First-principles data

CuBiIn4Se8 [R3m], neutral In vacancy (4-fold site), 28-atom cell by optB86b-vdW (remark: doubtful: the moment doesn't fit the electron count, so bands are partly filled on this k-mesh) => calculated gap between filled and empty levels 0.000 eV
Al2MgGeN4 [I-42m], (1 0 0) facet, 11.3 Å thin film by hybrid DFT (HSE06) => calculated smallest direct gap 0.898 eV
Au6AgSn5 [Pm] by TPSS => density of states within about 0.4 eV of the Fermi level 0.372 states/eV per atom
LiBrF4 [I-4], neutral Br self-interstitial (Br_i), periodic cell with 48 atoms by DFT (LDA) (remark: doubtful) => net spin moment of the cell 0.334 μB, largest spin moment on one atom 0.142 μB
SnCuPd2 [Pmmm], neutral Sn on the Cu site (SnCu) (next to 2 Cu, 6 Pd and 4 Sn), periodic cell with 32 atoms by DFT (PBEsol) => density of states within about 0.4 eV of the Fermi level 0.477 states/eV per atom
Ga4BAs5 [R3m], neutral missing As atom (VAs) (site 3 of 5), periodic cell with 70 atoms by DFT (r2SCAN) => mean outward shift of the defect site's first shell of neighbours -0.287 Å, largest shift of a host atom 0.354 Å
BZrN2Cl [I-4m2] by PET-MAD-S 1.6 (machine-learned potential) => volume 13.8 Å³/atom
Rb2PoBr6 [I4/m], Se on the Br site (SeBr) (3-fold site), substituted fraction x = 1/24 by DFT (PBEsol) => net spin moment of the cell 1 μB, largest spin moment on one atom 0.486 μB